Q: What does r²SCAN+D4 give for a (100)-oriented Sr2Ag2In surface (C2/c, #15) (thickness t = 15.4 Å) (remark: doubtful: it includes the strain energy of another functional's geometry)?
A: The surface formation energy is 0.66 J m⁻².

Q: What does HSE06 give for a (100)-oriented Ge2STe surface (P21/m, #11) (thickness t = 11.5 Å) (remark: doubtful: the cells may differ in a second way, such as a distortion that only some of them made, so their differences needn't come from the stated change)?
A: The computed Eg^dir is 1.431 eV.

Q: What does PBEsol give for a neutral vacant Pt site (Va_Pt) in Lu4PtCd (F-43m, #216) (24-atom cell, μi = μi(pure element))?
A: The energy of formation is 3.30 eV.

Task: estimate the PBEsol result for the (100) surface of Ag9Cu (C2/m) (9.9 Å film).
Answer: work function φ 4.36 eV

Q: What does r²SCAN+SOC give for a (100)-oriented BaPdInSn2 surface (I4mm, #107) (thickness t = 4.8 Å) (remark: doubtful: it includes the strain energy of another functional's geometry)?
A: The surface formation energy is 0.67 J m⁻².

Q: What does PBEsol+DMFT give for KNiCl3 (C2/m, #12)?
A: The highest long-lived on-site d-electron moment in the paramagnetic (PM) phase is 1.895 μB and the maximum equal-time d-shell moment is 1.925 μB.

Task: estimate the r2SCAN result for CaAgGe2 (Pnma, #62).
Answer: density of electronic states g(E) within roughly 0.4 eV on either side of the Fermi level 0.256 states/eV per atom

Task: estimate the PBEsol result for neutral interstitial H (H_i) in Sn5Si2Ge7 (R3m, #160) (42-atom host supercell).
Answer: density of electronic states g(E) within roughly 0.4 eV on either side of the Fermi level 0.167 states/eV per atom